bare β-Ga2O3(010), surface Ga atom (bonded to 4 O; 0.5 Å below the adsorbate-free surface's top heavy atom) beside reacted BCl3 (split into BCl2 (on Ga and O) and Cl (on Ga)), coverage 0.73 per nm² / r2SCAN ΔSCF on r2SCAN+rVV10 geometries (remark: its lab check passed, but had no case like this; the surface is metastable, as it has a lower form; its calibration, in a metal, may not carry over; other products may be lower) / binding energy E_b of the gallium 2p3/2 level with respect to the vacuum level of the surface without adsorbates (calibrated to one measured line) 1123.99 eV
rutile GeO2 (No. 136), Tc_Ge center, charge +2, spin 1/2, about D2h symmetry, nucleus: O with 3 Ge at 1.87 to 1.92 Å, 4.4 Å from the atom with the most spin, mean of 8 alike / HSE / ¹⁷O isotropic hyperfine coupling constant -0.51 MHz / electron–nuclear dipolar coupling constant T for ¹⁷O (A∥ = A_iso + 2T) -0.45 MHz / electric quadrupole interaction constant eQV_zz/h of O-17 7.92 MHz / η_Q 0.06 / site spin magnetisation (Voronoi-cell integration) 0.002 electrons / p-orbital spin population in the atom's PAW sphere 0.001 electrons